Calculated properties

crystal	symmetry	system	method	calculated largest gap near E_F [eV]	calculated energy gap between occupied and unoccupied states [eV]
trigonal Ga2AlBP4	#156	silicon dopant on a phosphorus site (SiP) (next to 1 Al and 3 Ga), substituted fraction x = 1/16	r2SCAN+rVV10	0.478	0.000